rev-vdW-DF2//r²SCAN+rVV10 gives a neutral N atom on Ge's site in clean Ge(111)-(2×2) with adatoms (lateral cell area of 1.66 nm²) (remark: r2SCAN+rVV10 missed its lab check; includes a rearrangement of the surface; may include the trapping of the dopant's carrier) an E_seg (layer 6 → adatom site), negative if favorable of 0.23 eV, a ΔE_seg(6→1, adatom-capped site), negative = favourable of -0.48 eV and an E_seg(6→2), negative = favourable of -0.67 eV.